DFT results

HSE06 ΔSCF on r²SCAN+rVV10 geometries gives an O atom (in CHO2; bonded to C, and to Hf of the surface) of reacted HCOOH (split into CHO2 (on Hf) and H (on N)) on aminated m-HfO$_2$(001) with 3.8 bridging NH$_2$/nm² and 3.8 bridging OH/nm² (areal coverage of 0.95 per square nanometer) (remark: its lab check passed, but had no case like this; the surface is metastable, as it has a lower form; other products may be lower) an O 1s binding energy (referenced to the vacuum level of the adsorbate-free surface, calibrated to one measured line) of 537.08 eV and an O 1s relative binding energy (substrate line set to zero) of 2.39 eV.